Computed values

Crystal, Space group, Case, Theory, Lattice thermal conductivity (k_L) [W/m-K], Isotopically pure lattice thermal conductivity [W/m-K], κ_L at 100 nm grain size [W/m-K], Thermal diffusivity of the lattice [mm²/s], Isochoric heat capacity per unit volume [MJ/(m³ K)], Heat-capacity-weighted anharmonic phonon linewidth as a percentage of frequency
LiAlSi, F-43m, at 300 K, r2SCAN, 20, 21, 13, 10, 2.01, 0.72